Computed values

formula, space group, system, functional, remark, result, observed
trigonal Cu9Pd2Li, P-3m1, -, OFR2, -, average DOS within approximately ±0.4 eV of the Fermi level 0.317 states/eV per atom, -
CaF2-type nickel disilicide, -, "biaxial ε_∥ = +2%, (001) plane", hybrid DFT (HSE06), -, average DOS within approximately ±0.2 eV of the Fermi level 0.234 states/eV per atom; average electron speed at the Fermi level 7.639 10⁵ m/s; strain energy E_s 3.706 meV per atom; mean in-plane stress σ_∥ (positive = tensile) 2.413 GPa, -
TiNi2Cu, P4/mmm, -, hybrid DFT (HSE06), doubtful: it includes the strain energy of another functional's geometry, enthalpy of formation -0.26 eV/atom, -
hexagonal Ag3Ni2Ti3, P-62m, -, hybrid DFT (HSE06), -, calculated energy band gap 0.00 eV, -
monoclinic Ta4CN, C2/m, -, hybrid DFT (HSE06), -, mean atomic volume 13.5 Å3/atom, -
beta-Si3N4, P63/m, -2% uniaxial strain along [0001], DFT (LDA), -, calculated smallest direct gap 4.637 eV, "unstrained Si3N4 (γ, spinel, Fd-3m): band gap = 5.05 eV"
rhombohedral Zn2Hg2CdS5, R3m, -, mTASK, -, harmonic average of the effective mass of holes over crystal directions 0.468 m_e, -
rhombohedral Cu3InO2, R-3m, -, BLYP, doubtful: it includes the strain energy of another functional's geometry, enthalpy of formation -0.58 eV/atom, -